crystal, symmetry, system, theory, remark, result, lab value
NbRh, Pmma, "(110) facet, 7.8 Å thick film", HSE06, -, computed band gap 0.00 eV, "bulk NbRh (phase not stated): band gap = 0 eV (a metal, no gap)"
ZrPS, P4/nmm, "(100) facet, 7.1 Å thick film", r²SCAN+SOC, -, E_vac − E_CBM 4.56 eV, -
Ba3CaPd2O6, C2, -, r2SCAN, -, V/N 16.5 A^3/atom, -
CaSn2, R-3m, "(11-20) facet, 11.1 Å thick film", LDA, doubtful: it includes the strain energy of another functional's geometry, E_surf 0.92 J m⁻², -
CuZnF5, C2/c, "Cl_F (site 1 of 3), sublattice concentration 1/20", HSE06, not the ground state, energy of substitution 2.15 eV, -
Ag7Al, P-1, -, r2SCAN, -, "near-Fermi-level density of states (DOS, window half-width ≈ 0.4 eV) 0.263 states/eV per atom", -
TiTa2W2Mo4, C2/m, -, EAM (force field), without LO-TO splitting, ω_max(Γ) 271 1/cm, -
ordered MgS0.5Se0.5, Pmmn, "(100) facet, 3.8 Å thick film", r2SCAN, -, nearest-neighbor distance averaged over all atoms 2.399 Å; height difference between the highest and lowest nuclei in the film 2.432 Å; shortest interatomic distance 2.361 Å, -
Sr2CaGa2P4, P1, -, PBEsol, -, conduction-band effective mass 0.39 m_0, -
ordered Zr1.5Ti0.5MoN3, C2/m, -, PBEsol, -, lowest optical phonon frequency at Γ (imaginary shown as negative) 122.7 1/cm, -
Ag2CdSiS4, I-42m, "(100) facet, 5.5 Å thick film", SCAN+rVV10, -, E_vac − E_CBM 3.45 eV, -
SrY2F8, C2, "(001) surface, 10.3 Å film", PBEsol, -, E_surf 0.50 J m⁻², -
FrNa2P, Pmmn, "Na_i^{0}, 32-atom cell, μ_i = μ_i(pure element)", r²SCAN+D4, -, ΔE_f 1.26 eV, -
majindeite (Mg2Mo3O8), -, "Si_Mg (4-fold site), sublattice concentration 1/4", r2SCAN, doubtful: this method may have relaxed the cell to another structure than the given one, energy of substitution 1.00 eV, -
Ba3V2O8, R-3m, "Ti_V, sublattice concentration 1/4", DD-r²SCANH, -, total spin moment per cell 1 μ_B; largest local magnetic moment (spin contribution) 0.339 μ_B, -
Sn3Sb4, P-43m, "Sb_Sn^{0}, 28-atom simulation cell, Sb-rich chemical potentials", MACE-MPA-0 (machine-learned potential), -, ΔE_f 0.46 eV, -
FeCo5Ge3, P63/mcm, "Fe_Co^{0} (14-fold site), supercell size: 36 atoms", PBEsol, -, "near-Fermi-level density of states (DOS, window half-width ≈ 0.4 eV) 1.030 states/eV per atom; spin polarization near the Fermi level -29.31 %; total spin moment per cell 19.22 μ_B; largest local magnetic moment (spin contribution) 2.462 μ_B", -
ordered ZrPdCuGa0.5Al0.5, P-4m2, -, PBEsol, -, V/N 15.5 A^3/atom, -
Ga4AlN2As3, R3m, "(11-20) facet, 3.7 Å thick film", HSE06, doubtful: it includes the strain energy of another functional's geometry, E_surf 0.08 J m⁻², -
Cr2Se3, P-31c, "Zn substituting for Cr (site 2 of 3), 1 in 16", PBEsol, -, a 6.234 Å; lattice parameter c 11.49 Å; average distance from the impurity site to the 6 nearest atoms 2.593 Å; volume change per atom 0.157 %, -
Cs2NiCl5, I4mm, "V_Cl^{0} (site 2 of 2), 32-atom cell, μ_i = μ_i(pure element)", r2SCAN, -, ΔE_f 0.66 eV, -
Zr3MoAl2N2, P3m1, -, PET-OMat-S (machine-learned potential), -, Voigt–Reuss–Hill shear modulus 84.84 GPa; E_Hill 211.2 GPa; C11 231.5 GPa; C12 73.81 GPa; C13 98.96 GPa; C33 239.2 GPa, -
FrK2H3, P-3m1, "(11-20) facet, 4.1 Å thick film", PBEsol, -, E_vac − E_CBM 0.95 eV, -
LaFeIrSi2, I-4m2, "(100) facet, 12.2 Å thick film", r²SCAN+rVV10, doubtful, E_surf 1.86 J m⁻², -